Simulation summary

rev-vdW-DF2 gives cyclo[CH2CH2CHCHCH] adsorbed on Al-terminated θ-CuAl2(001) a shortest bond from adsorbate C to surface Al of 2.01 Å and a longest C-C bond length within the adsorbate of 1.56 Å.